Computed values

An F atom (bonded to Hf) of intact adsorbed HfF4 on hydroxylated (0001) surface of α-Al2O3 with a bridging OH density of 15.3 nm⁻² (surface coverage 0.73 nm⁻²) was studied in PBEsol ΔSCF on r2SCAN+rVV10 geometries (remark: its lab check passed, but had no case like this), where its BE(F 1s) relative to E_vac of the surface prior to adsorption (single-line experimental calibration) equals 687.58 eV.
An F atom (bonded to Sn; accepting an H bond from O; one of 2 alike) of intact adsorbed SnF4 on α-cristobalite SiO2(101) surface with 4.9 single silanol groups per nm² (surface coverage 0.61 nm⁻²) was studied in PBEsol ΔSCF on r2SCAN+rVV10 geometries (remark: its lab check passed, but had no case like this), where its BE(F 1s) relative to E_vac of the surface prior to adsorption (single-line experimental calibration) equals 690.94 eV.
Within r2SCAN ΔSCF on r2SCAN+rVV10 geometries, an F atom (in F4S, which has no bond to the surface; bonded to S; accepting an H bond from O; one of 2 alike) of reacted SF6 (split into F4S (with no bond to the surface) and 2 × F (on Si)) on Si(100)-(2×1), with one OH and one H on each dimer, and every OH on the same side of the row (coverage 0.85 per nm²) (remark: its lab check passed, but had no case like this; other products may be lower) is found to have a BE(F 1s) relative to E_vac of the surface prior to adsorption (single-line experimental calibration) of 689.90 eV.
Within r2SCAN ΔSCF on r2SCAN+rVV10 geometries, a surface F atom (bonded to Hf, and to Mo of the adsorbate; 0.6 Å below the adsorbate-free surface's top heavy atom) beside intact adsorbed MoO2Cl2 on HfO2(-111) (monoclinic, fluorinated, F coverage 18.3 nm⁻²) (surface coverage 0.76 nm⁻²) (remark: its lab check passed, but had no case like this; the surface is metastable, as it has a lower form; a bond of the surface opens) is found to have a BE(F 1s) relative to E_vac of the surface prior to adsorption (single-line experimental calibration) of 691.83 eV.
Within r2SCAN ΔSCF on r2SCAN+rVV10 geometries, an F atom (in C5HF6O2; bonded to C; one of 6 alike) of reacted hexafluoroacetylacetone (enol) (split into C5HF6O2 (on In and Zn) and H (on O)) on bare amorphous InGaZnO4 (coverage 0.86 per nm²) (remark: its lab check passed, but had no case like this; one small patch, and a learned potential made the glass; other products may be lower) is found to have a BE(F 1s) relative to E_vac of the surface prior to adsorption (single-line experimental calibration) of 693.76 eV.